DFT results

tetragonal YHfCu4 (P4/mmm) / BEEF-vdW / N(E) within ~0.4 eV of EF: 0.440 states/eV per atom